{"compound": "Rh(CH₃CH(CH₂)CH₃)F₅* + H* → RhF₅* + CH₃CH(CH₃)CH₃* on the Al/Rh-terminated RhAl(110) surface", "method": "harmonic transition-state theory on rev-vdW-DF2", "remark": "this method missed its lab check on barriers; only an estimate, as no saddle converged; a reactant or product has no intact minimum", "300 °C reverse rate constant per site at unit coverages, log10(k/s⁻¹)": -13.5}
{"compound": "Ru(CO)₅* → Ru(CO)₄* + CO* on Ru(0001)", "method": "harmonic transition-state theory on optB88-vdW//rev-vdW-DF2", "remark": "the same calculation in rev-vdW-DF2 missed its lab check on barriers; it probably has a faster way to split; a reactant or product has no intact minimum", "300 °C reverse rate constant per site at unit coverages, log10(k/s⁻¹)": 10.6}
{"compound": "fragmentation of adsorbed Ta(CH₃)₃ into Ta(CH₃)₂ and CH₃ adspecies on Si-terminated TaSi₂(101̄2)", "method": "harmonic transition-state theory on r2SCAN+rVV10//rev-vdW-DF2", "remark": "the same calculation in rev-vdW-DF2 missed its lab check on barriers", "300 °C reverse rate constant per site at unit coverages, log10(k/s⁻¹)": 3.4}
{"compound": "elementary step Ti(CH₃)Br₃* + H* ⟶ TiBr₃* + CH₄* on Al-terminated γ-phase TiAl(110)", "method": "harmonic transition-state theory on RPBE//rev-vdW-DF2", "remark": "may include the slab's own magnetism; a much lower path may exist", "300 °C reverse rate constant per site at unit coverages, log10(k/s⁻¹)": -3.5}